surface step Ir(acac)(CO)2* → Ir(acac)(CO)* + CO* on B-precovered Ir(111) (23.0 B/nm²), 1.61 nm² cell, acac: acetylacetonate | harmonic transition-state theory on r2SCAN+rVV10//rev-vdW-DF2 (remark: the same calculation in rev-vdW-DF2 missed its lab check on clean surfaces' barriers; the layer has a lower arrangement that the search missed; the barrier may be far too high, as the path may not begin at the reactant's lowest pose; the surface itself rearranges; the search may have missed a lower arrangement of the layer; may be too fast, as any rise to the separated fragments isn't counted) | log10 of the forward rate coefficient in s⁻¹ at 200 °C: 6.0 | log10 of the forward rate coefficient in s⁻¹ at 300 °C: 7.5 | log10 of the forward rate coefficient in s⁻¹ at 400 °C: 8.6 | log10 of the reactive sticking coefficient at 300 °C: 0.0
the reaction SiI2N(C(CH3)(NCH3))(CH3)* → Me-amd* + SiI2* on Ni/Si-terminated NiSi(010) (axes b < a < c), Me-amd: N,N'-dimethylacetamidinate | harmonic transition-state theory on RPBE//rev-vdW-DF2 | log10 of the forward rate coefficient in s⁻¹ at 200 °C: 3.5 | log10 of the forward rate coefficient in s⁻¹ at 300 °C: 5.3 | log10 of the forward rate coefficient in s⁻¹ at 400 °C: 6.5 | log10(k_rev/s⁻¹) at 300 °C, per site at unit coverages: -5.8